| compound | space group | theory | remark | result |
|---|---|---|---|---|
| B5N2P2As | Cm | BEEF-vdW | doubtful | hole mass (harmonic mean over directions) 0.354 m_e |
| InBiTe2 | R3m | r²SCAN | - | hole mass (harmonic mean over directions) 0.251 m_e |
| CsMgAs | P4/nmm | LMBJ | doubtful | hole mass (harmonic mean over directions) 0.900 m_e |
| Sc4SnO8 | C2/m | GGA-PBEsol | doubtful | hole mass (harmonic mean over directions) 4.113 m_e |
| Rb6H4IBr | C2/m | optB88-vdW | doubtful | hole mass (harmonic mean over directions) 1.931 m_e |
| Ag3SO4F | P-43m | TM | - | hole mass (harmonic mean over directions) 1.368 m_e |
| Na2TiTeO6 | Fm-3m | mBEEF | doubtful | hole mass (harmonic mean over directions) 1.393 m_e |
| MgPbF6 | Fm-3m | WC | doubtful | hole mass (harmonic mean over directions) 2.947 m_e |
| SrMgOTe | P6_3mc | GGA-PBEsol | - | hole mass (harmonic mean over directions) 0.450 m_e; shear modulus (Hill average) 24.20 GPa; Young's modulus (Hill average) 62.22 GPa; elastic constant C11 81.35 GPa; elastic constant C12 37.37 GPa |
| CsK2OCl | P4/mbm | r²SCAN | - | hole mass (harmonic mean over directions) 0.975 m_e; shear modulus (Hill average) 10.95 GPa; Young's modulus (Hill average) 27.75 GPa; elastic constant C11 36.41 GPa; elastic constant C12 11.85 GPa |
| LuAlBr4Cl2 | C2 | LDA | - | hole mass (harmonic mean over directions) 1.890 m_e |
| MgLa2HfO6 | R-3 | SOGGA11 | - | hole mass (harmonic mean over directions) 1.171 m_e |
| Al5NP4 | Imm2 | r2SCAN+rVV10 | - | hole mass (harmonic mean over directions) 0.435 m_e |
| PbAl2O4 | P6_322 | GGA-PBEsol | - | hole mass (harmonic mean over directions) 3.369 m_e |
| Ba4N2HBr | R-3m | vdW-DF3-opt2 | - | hole mass (harmonic mean over directions) 1.423 m_e |
| Ag2ZnCl4 | I-42m | GGA-PBEsol | - | hole mass (harmonic mean over directions) 1.191 m_e; shear modulus (Hill average) 3.25 GPa; Young's modulus (Hill average) 8.99 GPa; elastic constant C11 14.60 GPa; elastic constant C12 10.25 GPa |